DFT results

DFT-r2SCAN predicts that hexagonal Mg3Y4 (#191) has an electrons per atom (filled shells, Y 4d) of 2.2 and a band centre from the Fermi level (filled shells, Y 4d) of -0.88 eV.
DFT-r2SCAN predicts that W2MoNiB3 (Cmcm) has a colour CIELAB (L*) of 80, a colour CIELAB (a*) of 0.00, a colour CIELAB (b*) of 3 and a colour CIELAB (C*) of 3.
DFT-r2SCAN gives C12H10N2O7S2Zn2 (P-1) a r2SCAN gap without the coupling of 2.36 eV.
DFT-r2SCAN gives orthorhombic GaZn2MgBa (#44) a permittivity at 633 nm (ε1) of -1.3 and a permittivity at 633 nm (ε2) of 17.
DFT-r2SCAN gives trigonal OsNaRbF6 (#149) a distance to the valence top of the other spin of 0.62 eV.
r2SCAN+rVV10 shifted to the HSE06 gap gives orthorhombic BiClF2 (#63) a refractive index at 589 nm (along a) of 2.11, a refractive index at 589 nm (along b) of 2.36 and a refractive index at 589 nm (along c) of 1.92.
DFT-HSE06 gives SrGeSeO6 (P-31c) a calculated least direct gap of 4.96 eV and a calculated band gap with spin-orbit coupling of 4.87 eV.
DFT-r2SCAN gives BaNiRhSb2 (I-4m2) a calculated band gap of 0.00 eV.